rigid-ion Morse (force field) run on Mg3Zn2O5 [C2/m] finished: Hill shear modulus = 105.3 GPa, Hill Young's modulus EH = 263.6 GPa
MACE-MPA-0 (machine-learned potential) run on NiCu2Al [P3m1] finished: Hill shear modulus = 52.35 GPa, Hill Young's modulus EH = 139.1 GPa, C11 = 189.3 GPa, C12 = 109.0 GPa, C13 = 90.97 GPa, C33 = 264.2 GPa